First-principles data

MnMgAg2O4 (P2/c, no. 13) by r²SCAN → largest atomic moment 2.54 μB, magnetisation 0.00 T, lead of parallel spins over the best other order -4 meV per magnetic atom
W2SrO6 (C2/m, no. 12) by r2SCAN+U (remark: the magnetic order is undecided) → largest atomic moment 0.45 μB, magnetisation 0.18 T, lead of parallel spins over the best other order 0.0 meV per magnetic atom